An ordered monolayer of the alkyne C20H38 (Si-H* + R-C≡CH → Si-CH=CHR*, R = octadecyl) on H–Si(110) (one H on each surface Si) was studied in r²SCAN+rVV10 on rev-vdW-DF2 geometries (remark: not checked against measurements; a small difference, which magnifies errors), where its reaction energy per added molecule (on going from 3.19 to 4.79 per nm², negative if favourable) equals -3.5 eV.